First-principles data

strontium bismuth antimonide Sr₄BiSb [No. 107] by LAK => calculated band gap 0.00 eV
iron silicide FeSi, slab model of the (001) surface, approx. thickness 9 Å, Ru instead of the outermost Fe by r²SCAN+rVV10 => calculated band gap 0.00 eV
Nb₈C₇N [No. 164] by DFT-PBEsol => calculated band gap 0.00 eV
lithium iron zinc arsenide LiFe₂ZnAs₂ [No. 51], (110) slab, thickness t = 5.8 Å by DFT-PBEsol (remark: doubtful) => calculated band gap 0.00 eV
InGaSc₂Al₂N₆ [No. 8] by LAK => calculated band gap 3.08 eV
LiY3S3Se2 [P-62m] by DFT-HSE06 => calculated band gap 3.14 eV
gallium aluminum antimonide GaAlSb₂ [No. 115] by HSE06@PBE => calculated band gap 0.88 eV
SiGe [No. 38] by DFT (LDA) => calculated band gap 0.36 eV [observed: Si0.5Ge0.5 (alloy, amorphous): optical gap 1.43 eV (film, hydrogenated a-Si,Ge:H, about 50 at.% Ge, magnetron sputtered, Tauc plot)]